Calculated properties

formula; functional; remark; result
O-vacancy defect in an a-In-Ta-O film composition of In:Ta = 5:1 (atomic); HISS; "a learned potential made the glass; leaves out levels buried in the valence band; some of its traps are shallow in r2SCAN, and may ionise in a larger cell"; σ of the occupied KS defect level over sites, charge 0 0.60 eV
oxygen vacancy (V_O) in amorphous indium gallium tin oxide with In:Ga:Sn = 4:1:1; HSE06 hybrid DFT; "a learned potential made the glass; probably too shallow; leaves out levels buried in the valence band; some of its traps are shallow in r2SCAN, and may ionise in a larger cell"; σ of the occupied KS defect level over sites, charge 0 0.40 eV
interstitial H in amorphous In-Ga-Mg-O with an In:Ga:Mg atomic ratio of 1:1:1; HSE06 hybrid DFT; "a learned potential made the glass; not checked against measurements; leaves out levels buried in the valence band; some of its traps are shallow in r2SCAN, and may ionise in a larger cell"; spread (standard deviation) across sites of the occupied Kohn–Sham defect state for a hydroxyl next to two trapped electrons, charge state -1 0.47 eV
O-vacancy defect in an a-In-Sc-O film composition of In:Sc = 5:1 (atomic); HSE06 (relaxed in HSE06); "a learned potential made the glass; probably too shallow; leaves out levels buried in the valence band"; σ of the occupied KS defect level over sites, charge 0 0.20 eV